{"compound": "monoclinic InGaO3", "space_group": "C2/m", "system": "(001) surface, 11.8 Å film", "method": "PBEsol+D3", "remark": "doubtful: it includes the strain energy of another functional's geometry", "E_surf [J m⁻²]": 1.73}
{"compound": "CoCuGeSi(010) surface", "space_group": "Pmn2₁, no. 31", "system": "16.9 Å thick film", "method": "WC", "remark": "doubtful: it includes the strain energy of another functional's geometry", "E_surf [J m⁻²]": 1.83}
{"compound": "Rh3Si2", "space_group": "P-3m1", "system": "(0001) surface, 15.1 Å film", "method": "optB88-vdW", "remark": "doubtful: it includes the strain energy of another functional's geometry", "E_surf [J m⁻²]": 1.89}
{"compound": "orthorhombic PtSi(010) surface", "system": "7.2 Å thick film", "method": "PET-OMat-S (machine-learned potential)", "E_surf [J m⁻²]": 1.39}
{"compound": "Cu3Au-type Ni₃In(111) surface", "system": "8.6 Å thick film", "method": "RPBE", "remark": "doubtful: it includes the strain energy of another functional's geometry", "E_surf [J m⁻²]": 1.22}
{"compound": "güggenite (MgCu₂O₃)", "system": "(100) slab, 4.1 Å thick film", "method": "MACE-MPA-0 (machine-learned potential)", "E_surf [J m⁻²]": 0.83}
{"compound": "ZrTaIr₂Si₂(100) surface", "space_group": "Pmn2₁, no. 31", "system": "7.7 Å thick film", "method": "PBEsol", "E_surf [J m⁻²]": 2.92}
{"compound": "Ni₃Sb(100) surface", "space_group": "Pmmn, no. 59", "system": "6.3 Å thick film", "method": "PBEsol", "E_surf [J m⁻²]": 1.45}
{"compound": "Fe₂SeTe(100) surface", "space_group": "Pmmn, no. 59", "system": "7.8 Å thick film", "method": "PBEsol", "E_surf [J m⁻²]": 0.64}
{"compound": "Y₂O₃(010) surface", "space_group": "Pbcn, no. 60", "system": "5.8 Å thick film", "method": "LDA", "remark": "doubtful: it includes the strain energy of another functional's geometry", "E_surf [J m⁻²]": 1.66, "measured": "Y2O3 (cubic, Ia-3): mean surface energy = 1.66 J/m² (surface enthalpy)"}
{"compound": "wurtzite AlN", "space_group": "P63mc", "system": "(10-10) surface, 10.8 Å film", "method": "MEAM (force field)", "E_surf [J m⁻²]": 1.61}
{"compound": "WMoSi₄(101) surface", "space_group": "P4/mmm, no. 123", "system": "5.9 Å thick film", "method": "PET-MAD-S 1.6 (machine-learned potential)", "E_surf [J m⁻²]": 2.36}